Calculated properties

crystal; case; theory; remark; energy of the solute at its most stable segregation site minus that at an interstitial site in bulk TiN [eV]
interstitial Cu at the Σ13 (510)[001] symmetric tilt grain boundary in rock-salt TiN; Γ = 1/0.91 atoms/nm²; GGA-PBEsol; not checked against measurements; -7.29